DFT results

Co3TeO8 (space group P1) was studied in r2SCAN+U, where its effective mass of holes at an angle of 10° to [110] equals 2.9 m_e, its effective mass of holes at an angle of 2° to [1−11] equals 9.7 m_e and its effective mass of holes at an angle of 13° to [1−1−1] equals 11 m_e.

Cs3Pr2PmS6 (space group C2/m) was studied in r2SCAN+rVV10, where its b-axis hole mass mh,b equals 0.80 m_e, its hole effective mass along a equals 0.81 m_e and its hole effective mass perpendicular to the ab plane equals 3.9 m_e.

LiAgH2F8 (space group P-1) was studied in r2SCAN+rVV10, where its hole mass 14° off the (010) normal equals 3.8 m_e and its mh* (14° from a) equals 8.8 m_e.

nickel antimonate (space group P4_2/mnm) was studied in r2SCAN+U, where its hole effective mass in the ab plane equals 16 m_e and its effective mass of holes in the c direction equals 8.7 m_e.

Within DFT (r2SCAN), tetragonal tungsten bronze Ba3ZrNb4O15 is found to have an effective mass of holes in the c direction of 0.23 m_e.

Within r2SCAN+rVV10, Sr6AsP2N (space group P2_1/c) is found to have a hole effective mass perpendicular to the ab plane of 1.7 m_e, a b-axis hole mass mh,b of 2.4 m_e and a hole effective mass along a of 3.2 m_e.

Tl2GeBr2F2 (space group I4/mmm) was studied in DFT (r2SCAN), where its hole effective mass in the ab plane equals 0.45 m_e and its effective mass of holes in the c direction equals 35 m_e.

AgZn2AlO4 (space group I-42m) was studied in DFT (r2SCAN), where its hole effective mass in the ab plane equals 2.0 m_e and its effective mass of holes in the c direction equals 7.4 m_e.

niobium trisulfide (space group P2_1/c) was studied in r2SCAN+rVV10, where its hole effective mass at 12° from the a* axis equals 1.4 m_e, its hole eff. mass (12° from c) equals 1.7 m_e and its b-axis hole mass mh,b equals 9.9 m_e.

Within r2SCAN+rVV10, LuBiTe3 (space group R3m) is found to have a hole effective mass in the ab plane of 0.63 m_e and an effective mass of holes in the c direction of 0.47 m_e.

Within DFT (r2SCAN), LiPmSe2 (space group R-3m) is found to have a hole effective mass in the ab plane of 1.9 m_e and an effective mass of holes in the c direction of 0.34 m_e.

Within r2SCAN+rVV10, Li2MgI2Br2 (space group Cmmm) is found to have a hole effective mass along a of 0.38 m_e, an effective mass of holes in the c direction of 1.9 m_e and a b-axis hole mass mh,b of 7.3 m_e.

bismuth telluride bromide (space group P6_3mc) was studied in r2SCAN+rVV10, where its hole effective mass in the ab plane equals 1.0 m_e and its effective mass of holes in the c direction equals 0.64 m_e.

Within DFT (r2SCAN), Rb2KDyF6 (space group P2_1/c) is found to have a b-axis hole mass mh,b of 30 m_e.

CsRhTeO6 (space group P312) was studied in DFT (r2SCAN), where its hole effective mass in the ab plane equals 5.0 m_e.

Sr2BN2H (space group Pnma) was studied in DFT (r2SCAN), where its b-axis hole mass mh,b equals 1.1 m_e, its hole effective mass along a equals 1.4 m_e and its effective mass of holes in the c direction equals 2.7 m_e.